Calculated properties

[rev-vdW-DF2] NH3 adsorbed on Ru(0001) precovered with 1.9 chd per nm², 1.59 nm² cell, chd: 1,3-cyclohexadiene (remark: this method missed its lab check on clean surfaces): adsorption energy (negative if bound) = -0.91 eV
[HSE06-D3//r2SCAN+rVV10] W(CO)6 adsorbed on a free monolayer of MoS2, coverage 0.72 per nm², intact (remark: not checked against measurements): adsorption energy (negative if bound) = -0.60 eV
[r2SCAN+rVV10] CoCp(CO)2 adsorbed on chlorinated monoclinic HfO2(-111), with 2.3 terminal Cl and 6.9 bridging Cl per nm², intact molecule, surface coverage 0.76 nm^-2 (remark: not checked against measurements): adsorption energy (negative if bound) = -0.57 eV
[HSE06-D3//r2SCAN+rVV10] HfCl4/hydroxylated anatase TiO2(001), terminal OH density 4.7 nm⁻², intact molecule, surface coverage 0.78 nm^-2 (remark: not checked against measurements; the real surface's reconstruction is left out): adsorption energy (negative if bound) = -1.48 eV
[r2SCAN+rVV10] EtNH2 adsorbed on α-cristobalite SiO2(101) with 2.4 OSiMe3 and 2.4 OH per nm², intact molecule, surface coverage 0.61 nm^-2 (remark: not checked against measurements; distant slab atoms move, so it may depend on the cell's size; one of several forms of this termination): adsorption energy (negative if bound) = -0.89 eV
[rev-vdW-DF2//r2SCAN+rVV10] SiHCl3 adsorbed on H-terminated Si(111), with one H on each top Si atom, intact molecule, surface coverage 0.87 nm^-2 (remark: not checked against measurements): adsorption energy (negative if bound) = -0.27 eV
[r2SCAN+rVV10] HNCO(ads) on clean Cu(111), intact molecule, surface coverage 1.14 nm^-2 (remark: this method missed its lab check): adsorption energy (negative if bound) = -0.45 eV
[rev-vdW-DF2//r2SCAN+rVV10] SiH2(NHtBu)2 adsorbed on Si0.5Ge0.5(100)-(2×1), with one Cl on each dimer atom, intact molecule, surface coverage 0.41 nm^-2 (remark: not checked against measurements; one random arrangement of the alloy): adsorption energy (negative if bound) = -0.45 eV
[ωB97M-V//r2SCAN+rVV10] HF on an a-Si3N4 slab with 4.3 NH2 and 4.3 NH per nm², intact molecule, surface coverage 0.86 nm^-2 (remark: not checked against measurements; one small patch, and a learned potential made the glass; the surface is metastable, as it has a lower form): adsorption energy (negative if bound) = -0.89 eV
[r2SCAN+rVV10//rev-vdW-DF2] atomic F adsorbed on Si-terminated hexagonal MoSi2(10-11) (remark: the same calculation in rev-vdW-DF2 missed its lab check): adsorption energy (negative if bound) = -5.02 eV, formation energy (against HF(g) and H2(g)) = -1.35 eV
[optB88-vdW//rev-vdW-DF2] Ti(N(CH3)2)2Cl2 adsorbed on N/Ti-terminated TiN(100) (remark: the same calculation in rev-vdW-DF2 missed its lab check): adsorption energy (negative if bound) = -3.62 eV, formation energy (against Ti(s), CH4(g), NH3(g), HCl(g) and H2(g)) = -3.88 eV
[rev-vdW-DF2] adsorbed MoOF on Mo(110) with preadsorbed C at 8.9 atoms/nm², surface cell area 1.12 nm² (remark: this method missed its lab check on clean surfaces; the surface itself rearranges; the layer rearranges into a higher form than its reference, and a lower one may exist; an adsorbed state may be short-lived; the layer has a lower arrangement that the search missed; may include a further rebuilding of the surface): adsorption energy (negative if bound) = -6.53 eV, change in adsorption energy from the clean surface (positive if weaker) = -0.93 eV
[HSE06-D3//r2SCAN+rVV10] AlMe2Cl adsorbed on GaN(10-10), with one OH on each top Ga and one H on each top N, intact molecule, surface coverage 1.01 nm^-2 (remark: not checked against measurements; counts from the monomer, though the vapour can be largely dimers): adsorption energy (negative if bound) = -1.99 eV
[r2SCAN+rVV10] Si2H6(ads) on clean Ni(111), intact molecule, surface coverage 1.20 nm^-2 (remark: this method missed its lab check; partly dissociated, with a bond stretched by over 18%; at best metastable, as a reacted form is lower in r2SCAN+rVV10): adsorption energy (negative if bound) = -3.82 eV
[rev-vdW-DF2] CO2 on the bare CoSi2(111) surface, terminated by a complete Si-Co-Si trilayer, intact molecule, surface coverage 0.91 nm^-2 (remark: not checked against measurements): adsorption energy (negative if bound) = -0.68 eV
[optB88-vdW//rev-vdW-DF2] adsorbed AlI3 on IrAl(110) (mixed Al/Ir termination, Cl precoverage 7.8 nm⁻²), surface cell area 1.02 nm² (remark: the same calculation in rev-vdW-DF2 missed its lab check on clean surfaces; the layer rearranges into a higher form than its reference, and a lower one may exist): adsorption energy (negative if bound) = -0.86 eV